DFT results

| Crystal | Symmetry | Case | Functional | Remark | Result |
|---|---|---|---|---|---|
| NiMn₃N | Pm3̄m | - | PBEsol | doubtful | density ρ 7.589 g/cm3 |
| Mo₄S₅SeTe₂ | P3m1 | - | rev-vdW-DF2 | - | ΔHf -0.75 eV/atom |
| Sn₄CuAu₃ | Pmma | - | PBEsol | - | longest Cu–X distance (X = first-shell neighbor) 2.730 Å |
| NaO3F | P213 | - | PBEsol | - | bulk modulus B0 28 GPa |
| BSbO₄ | I4₁/amd | - | PBE | - | CBM effective mass 0.27 m_e |
| fluorite-type CoSi₂ | Fm3̄m | at a pressure of 5 GPa | LDA | - | calculated E_gap 0.00 eV |
| Ge2STe | Cm | +1% biaxial strain in the (001) plane | PBEsol | - | CBM effective mass 0.14 m_e |
| rock salt SnSb | Fm3̄m | - | PBE | - | N(E) within ~0.2 eV of EF 0.475 states/eV per atom; mean magnitude of the group velocity on the Fermi surface 13.04 10⁵ m/s; Drude plasma energy ħω_p averaged over directions 8.683 eV; directionally averaged resistivity–mean free path product 9.047 10⁻¹⁶ Ω m² |
| Bi₂Sn₆AuPd | P2 | (100) in-plane biaxial strain of +2.4% | PBEsol | - | unit-cell parameter a 6.493 Å; unit cell dimension b 6.715 Å; lattice parameter c 6.846 Å; density ρ 9.225 g/cm3; mean nearest-neighbour (NN) spacing 2.838 Å; d_min(Pd–first shell) 2.788 Å |
| MoCrCN | P3m1 | - | PBE+rVV10L | - | magnetic moment 0.19 μB/atom |
| TaNb3N4 | C2/m | at 10 GPa | r2SCAN | - | unit-cell parameter a 10.23 Å; unit cell dimension b 3.069 Å; lattice parameter c 5.415 Å; density ρ 10.21 g/cm3; mean nearest-neighbour (NN) spacing 2.134 Å; d_min(Nb–first shell) 2.176 Å |
| BaCaTi2O6 | P4/mmm | +1.2% biaxial strain in the (110) plane | LDA | - | calculated Eg^dir 1.987 eV |